First-principles data

rhombohedral titanium indium carbide (Ti₂InC) [R3m] / DFT-HSE06 / density of states N(E) averaged over approximately EF ± 0.2 eV 0.220 states/eV per atom / mean Fermi velocity ⟨vF⟩ 5.922 10⁵ m/s
orthorhombic intermetallic LaPtGa₂Al [Imm2] / DFT-r2SCAN / density of states N(E) averaged over approximately EF ± 0.2 eV 0.448 states/eV per atom / isotropically averaged Drude plasma energy 4.566 eV / bulk resistivity × MFP, directional mean 14.85 10⁻¹⁶ Ω m²
hexagonal intermetallic NbIrCo [P6₃/mmc], under uniaxial strain of +1.2% in the [112̄0] direction / DFT-r2SCAN / density of states N(E) averaged over approximately EF ± 0.2 eV 0.745 states/eV per atom / ΔE vs. the undeformed cell 2.185 meV per atom / σ_uniaxial (tensile > 0) 4.240 GPa
rhombohedral intermetallic LaCuAuAg [R3m] / HSE03 / density of states N(E) averaged over approximately EF ± 0.2 eV 0.510 states/eV per atom / mean Fermi velocity ⟨vF⟩ 5.154 10⁵ m/s
tetragonal hafnium antimonide (HfSb₂) [P4/nmm], [110]–[001] shear strain: +4.5% / DFT-PBEsol / density of states N(E) averaged over approximately EF ± 0.2 eV 0.347 states/eV per atom / ΔE vs. the undeformed cell 4.121 meV per atom / tangential stress 1.316 GPa
tetragonal V₂CO [P4/mmm] / r2SCAN+rVV10 (remark: not the ground state; doubtful) / density of states N(E) averaged over approximately EF ± 0.2 eV 0.609 states/eV per atom / mean Fermi velocity ⟨vF⟩ 2.859 10⁵ m/s / spin polarization near the Fermi level 35.43 % / maximum site-projected spin moment 2.044 μB
HfTaW2C4 [Cmmm] / DFT-PBEsol / density of states N(E) averaged over approximately EF ± 0.2 eV 0.352 states/eV per atom / modulus of rigidity (Hill average) 215.5 GPa / polycrystalline Young's modulus (Hill) 534.0 GPa / Poisson's ratio from the Hill-averaged bulk and shear moduli 0.239 / longitudinal wave speed cL in a polycrystal 6.499 km/s / transverse wave speed cT in a polycrystalline solid 3.805 km/s
trigonal intermetallic Nb₄Ta₃Mo₂ [P3̄m1] / HISS (remark: doubtful) / density of states N(E) averaged over approximately EF ± 0.2 eV 0.860 states/eV per atom
tetragonal intermetallic Sc₂RuIr [P4/mmm] / DFT-HSE06 / density of states N(E) averaged over approximately EF ± 0.2 eV 0.346 states/eV per atom / mean Fermi velocity ⟨vF⟩ 8.231 10⁵ m/s
NiB [I41/amd] / TM / density of states N(E) averaged over approximately EF ± 0.2 eV 0.561 states/eV per atom / energy relative to the Cmcm phase 16.51 meV per atom
tetragonal intermetallic Mo₂RuAl [P4mm] / DFT (LDA) / density of states N(E) averaged over approximately EF ± 0.2 eV 0.810 states/eV per atom / mean Fermi velocity ⟨vF⟩ 2.995 10⁵ m/s
cubic intermetallic V₃Zn [Pm3̄n], using the V₃Au cell parameters / DFT-HSE06 / density of states N(E) averaged over approximately EF ± 0.2 eV 0.368 states/eV per atom / spin polarization near the Fermi level -7.41 % / maximum site-projected spin moment 0.772 μB